{"compound": "AuAg2In", "space_group": "P-3m1, No. 164", "method": "r2SCAN+SOC", "remark": "doubtful", "density of states within about 0.4 eV of the Fermi level [states/eV per atom]": 0.268}